Computed values

Calculations on Ti substituting for Zn in zincblende ZnSe (F-43m) (net spin 0 μB at charge +2 and 1 μB at charge +1) with DD-r²SCAN (remark: such barriers missed their lab check, and real ones can be far lower) yield an electron capture barrier E<sub>b</sub> (classical, CCD, initial charge state q = +2) of 2.34 eV, a Marcus-theory energy barrier to electron capture, initial charge +2 of 2.36 eV, a classical thermal barrier for hole capture from the 1D configuration-coordinate model, starting charge state +1 of 0.00 eV and an E<sub>b</sub> (Marcus), hole capture, q = +1 of 0.00 eV.
Calculations on a pair made of Hf substituting for In and a missing Ga atom in InGaZnO<sub>4</sub> (P2/m) (with its cations ordered, on the In site with 6 O neighbours at a mean 2.19 Å, net spin 1 μB at charge -1 and 0 μB at charge -2) with HISS (remark: such barriers missed their lab check, and real ones can be far lower) yield an electron capture barrier E<sub>b</sub> (classical, CCD, initial charge state q = -1) of 0.05 eV, a Marcus-theory energy barrier to electron capture, initial charge -1 of 0.07 eV and an E<sub>b</sub> (Marcus), hole capture, q = -2 of 0.07 eV.
With r2SCAN meta-GGA, we obtain for Ni substituting for Zr in monoclinic ZrO<sub>2</sub> (P2<sub>1</sub>/c) (net spin 1 μB at charge -1 and 2 μB at charge -2) (remark: the host also self-traps holes; from an extrapolated curve; such barriers missed their lab check, and real ones can be far lower) a classical thermal barrier for hole capture from the 1D configuration-coordinate model, starting charge state -2 of 0.03 eV.
With DD-r²SCAN, we obtain for a pair made of B substituting for Si and a missing Si atom in zincblende Si<sub>0.5</sub>Ge<sub>0.5</sub> (an ordered alloy, net spin 1 μB at charge -2 and 0 μB at charge -3) (remark: the spin is unsure; the same atoms are lower as another defect; a lower electronic state was found; the pair isn't bound at some charges; a real capture probably passes through an excited state; such barriers missed their lab check, and real ones can be far lower) an electron capture barrier E<sub>b</sub> (classical, CCD, initial charge state q = -2) of 0.05 eV, a Marcus-theory energy barrier to electron capture, initial charge -2 of 0.05 eV and an E<sub>b</sub> (Marcus), hole capture, q = -3 of 0.86 eV.
With HSE06 hybrid DFT, we obtain for a pair made of an Au substitutional and a B substitutional in Si-I (net spin 2 μB at charge 0 and 3 μB at charge -1) (remark: the spin is unsure; the pair isn't bound at some charges; such barriers missed their lab check, and real ones can be far lower) an electron capture barrier E<sub>b</sub> (classical, CCD, initial charge state q = 0) of 0.61 eV, a Marcus-theory energy barrier to electron capture, initial charge 0 of 0.60 eV and an E<sub>b</sub> (Marcus), hole capture, q = -1 of 0.59 eV.
Calculations on S on C's site next to interstitial N in 4H-SiC (P63mc) (on the hexagonal site of C, net spin 0 μB at charge +1 and 1 μB at charge 0, in a metastable form at charge 0) with HISS (remark: one charge is never the lowest (negative U); from an extrapolated curve; such barriers missed their lab check, and real ones can be far lower) yield an electron capture barrier E<sub>b</sub> (classical, CCD, initial charge state q = +1) of 0.02 eV and a Marcus-theory energy barrier to electron capture, initial charge +1 of 0.04 eV.
With DD-r²SCAN, we obtain for Cu on Ti's site in anatase TiO2 (I41/amd) (net spin 4 μB at charge +1 and 3 μB at charge 0) (remark: the same atoms are lower as another defect; from an extrapolated curve; such barriers missed their lab check, and real ones can be far lower) an electron capture barrier E<sub>b</sub> (classical, CCD, initial charge state q = +1) of 1.12 eV and a Marcus-theory energy barrier to electron capture, initial charge +1 of 0.76 eV.
Calculations on a pair made of Ag substituting for Zn and a missing O atom in wurtzite ZnO (P6<sub>3</sub>mc) (net spin 1 μB at charge 0 and 0 μB at charge -1) with r2SCAN meta-GGA (remark: one charge is never the lowest (negative U); such barriers missed their lab check, and real ones can be far lower) yield an electron capture barrier E<sub>b</sub> (classical, CCD, initial charge state q = 0) of 0.00 eV, a Marcus-theory energy barrier to electron capture, initial charge 0 of 0.00 eV and an E<sub>b</sub> (Marcus), hole capture, q = -1 of 0.01 eV.
With HISS, we obtain for F on N's site next to Sc on Ga's site in wurtzite GaN (P63mc) (net spin 0 μB at charge +2 and 1 μB at charge +1) (remark: one charge is never the lowest (negative U); one vibration describes it poorly; from an extrapolated curve; such barriers missed their lab check, and real ones can be far lower) an electron capture barrier E<sub>b</sub> (classical, CCD, initial charge state q = +2) of 0.10 eV, a Marcus-theory energy barrier to electron capture, initial charge +2 of 0.08 eV and an E<sub>b</sub> (Marcus), hole capture, q = +1 of 0.36 eV.
With DD-r²SCAN, we obtain for a pair made of Zr substituting for Si and Zr substituting for Si in low quartz (SiO<sub>2</sub>) (net spin 0 μB at charge 0 and 1 μB at charge -1, in a metastable form at charge 0) (remark: the same atoms are lower as another defect; the pair isn't bound at some charges; the carrier changes its orbital on the way; from an extrapolated curve; such barriers missed their lab check, and real ones can be far lower) an electron capture barrier E<sub>b</sub> (classical, CCD, initial charge state q = 0) of 0.01 eV.
Calculations on F substituting for O in bixbyite Y<sub>2</sub>O<sub>3</sub> (net spin 1 μB at charge 0 and 0 μB at charge -1, in a metastable form at charge -1) with DD-r²SCAN (remark: a lower electronic state was found; such barriers missed their lab check, and real ones can be far lower) yield an electron capture barrier E<sub>b</sub> (classical, CCD, initial charge state q = 0) of 0.05 eV and a Marcus-theory energy barrier to electron capture, initial charge 0 of 0.05 eV.
With r2SCAN meta-GGA, we obtain for a pair made of H in an interstitial position and an O interstitial in bixbyite In<sub>2</sub>O<sub>3</sub> (Ia-3) (net spin 1 μB at charge +2 and 0 μB at charge +1, in a metastable form at charge +1) (remark: the pair isn't bound at some charges; from an extrapolated curve; such barriers missed their lab check, and real ones can be far lower) an electron capture barrier E<sub>b</sub> (classical, CCD, initial charge state q = +2) of 0.07 eV and a Marcus-theory energy barrier to electron capture, initial charge +2 of 0.16 eV.
With DD-r²SCAN, we obtain for a pair made of Mg substituting for Hf and H in an interstitial position in ordered Hf<sub>0.5</sub>Zr<sub>0.5</sub>O<sub>2</sub> (Pc) (net spin 1 μB at charge 0 and 0 μB at charge -1, in a metastable form at charge -1) (remark: one charge is never the lowest (negative U); the host also self-traps holes; from an extrapolated curve; such barriers missed their lab check, and real ones can be far lower) a classical thermal barrier for hole capture from the 1D configuration-coordinate model, starting charge state -1 of 0.00 eV and an E<sub>b</sub> (Marcus), hole capture, q = -1 of 0.00 eV.
Calculations on Zr on Ga's site next to a vacancy of Ga in beta-Ga2O3 (C2/m) (on the Ga site with 4 O neighbours at a mean 1.84 Å and the Ga site with 4 O neighbours at a mean 1.84 Å, net spin 2 μB at charge 0 and 1 μB at charge -1) with r2SCAN meta-GGA (remark: it has rearranged away from the named sites; one charge is never the lowest (negative U); such barriers missed their lab check, and real ones can be far lower) yield an electron capture barrier E<sub>b</sub> (classical, CCD, initial charge state q = 0) of 0.87 eV.
Calculations on a pair made of N substituting for O and a missing O atom in monoclinic HfO<sub>2</sub> (P2<sub>1</sub>/c) (on the O site with 3 Hf neighbours at a mean 2.08 Å and the O site with 3 Hf neighbours at a mean 2.08 Å, net spin 0 μB at charge +3 and 1 μB at charge +2, in a metastable form at charge +3) with HSE06 hybrid DFT (remark: a lower electronic state was found; one charge is never the lowest (negative U); the carrier changes its orbital on the way; one vibration describes it poorly; the host also self-traps holes; such barriers missed their lab check, and real ones can be far lower) yield a classical thermal barrier for hole capture from the 1D configuration-coordinate model, starting charge state +2 of 0.31 eV and an E<sub>b</sub> (Marcus), hole capture, q = +2 of 0.22 eV.
With r2SCAN meta-GGA, we obtain for Ti substituting for Zn in zincblende ZnS (F-43m) (net spin 1 μB at charge +1 and 2 μB at charge 0) (remark: such barriers missed their lab check, and real ones can be far lower) an electron capture barrier E<sub>b</sub> (classical, CCD, initial charge state q = +1) of 0.62 eV, a Marcus-theory energy barrier to electron capture, initial charge +1 of 0.58 eV, a classical thermal barrier for hole capture from the 1D configuration-coordinate model, starting charge state 0 of 1.14 eV and an E<sub>b</sub> (Marcus), hole capture, q = 0 of 1.05 eV.
With r2SCAN meta-GGA, we obtain for Ag substituting for Sn in tetragonal rutile SnO<sub>2</sub> (net spin 1 μB at charge 0 and 2 μB at charge -1) (remark: such barriers missed their lab check, and real ones can be far lower) an electron capture barrier E<sub>b</sub> (classical, CCD, initial charge state q = 0) of 0.01 eV, a Marcus-theory energy barrier to electron capture, initial charge 0 of 0.01 eV and an E<sub>b</sub> (Marcus), hole capture, q = -1 of 0.01 eV.
Calculations on Li substituting for Al in alpha-Al<sub>2</sub>O<sub>3</sub> (R-3c) (net spin 2 μB at charge +2 and 1 μB at charge +1) with DD-r²SCAN (remark: such barriers missed their lab check, and real ones can be far lower) yield a classical thermal barrier for hole capture from the 1D configuration-coordinate model, starting charge state +1 of 0.01 eV and an E<sub>b</sub> (Marcus), hole capture, q = +1 of 0.02 eV.
With HSE06 hybrid DFT, we obtain for a pair made of Zn substituting for Al and a missing N atom in wurtzite AlN (P6<sub>3</sub>mc) (net spin 1 μB at charge -1 and 0 μB at charge -2) (remark: such barriers missed their lab check, and real ones can be far lower) an electron capture barrier E<sub>b</sub> (classical, CCD, initial charge state q = -1) of 0.12 eV and a Marcus-theory energy barrier to electron capture, initial charge -1 of 0.12 eV.
Calculations on Mo on Ge's site in rutile GeO2 (P42/mnm) (net spin 0 μB at charge +2 and 1 μB at charge +1) with HSE06 hybrid DFT (remark: such barriers missed their lab check, and real ones can be far lower) yield an electron capture barrier E<sub>b</sub> (classical, CCD, initial charge state q = +2) of 0.86 eV, a Marcus-theory energy barrier to electron capture, initial charge +2 of 1.16 eV, a classical thermal barrier for hole capture from the 1D configuration-coordinate model, starting charge state +1 of 0.01 eV and an E<sub>b</sub> (Marcus), hole capture, q = +1 of 0.02 eV.
Calculations on Ti substituting for Ga in CuAu-I ordered In<sub>0.5</sub>Ga<sub>0.5</sub>As (net spin 0 μB at charge +1 and 1 μB at charge 0) with HISS (remark: a lower electronic state was found; one charge would lose its carrier to a band; such barriers missed their lab check, and real ones can be far lower) yield an electron capture barrier E<sub>b</sub> (classical, CCD, initial charge state q = +1) of 0.89 eV, a Marcus-theory energy barrier to electron capture, initial charge +1 of 0.85 eV, a classical thermal barrier for hole capture from the 1D configuration-coordinate model, starting charge state 0 of 0.09 eV and an E<sub>b</sub> (Marcus), hole capture, q = 0 of 0.09 eV.
With HSE06 hybrid DFT, we obtain for an O antisite on the N site in sinoite (Si<sub>2</sub>N<sub>2</sub>O) (net spin 0 μB at charge -1 and 1 μB at charge -2, in a metastable form at charge -2) (remark: one charge is never the lowest (negative U); one charge would lose its carrier to a band; such barriers missed their lab check, and real ones can be far lower) an electron capture barrier E<sub>b</sub> (classical, CCD, initial charge state q = -1) of 0.46 eV.
Calculations on C on O's site in MgO (Fm-3m) (net spin 3 μB at charge +1 and 2 μB at charge 0) with DD-r²SCAN (remark: the carrier changes its orbital on the way; such barriers missed their lab check, and real ones can be far lower) yield a classical thermal barrier for hole capture from the 1D configuration-coordinate model, starting charge state 0 of 1.24 eV and an E<sub>b</sub> (Marcus), hole capture, q = 0 of 1.07 eV.
Calculations on a vacancy of O in ZrSiO4 (I41/amd) (net spin 1 μB at charge -1 and 0 μB at charge -2, in a metastable form at charge -1) with DD-r²SCAN (remark: the spin is unsure; a lower electronic state was found; such barriers missed their lab check, and real ones can be far lower) yield an electron capture barrier E<sub>b</sub> (classical, CCD, initial charge state q = -1) of 0.00 eV and a Marcus-theory energy barrier to electron capture, initial charge -1 of 0.00 eV.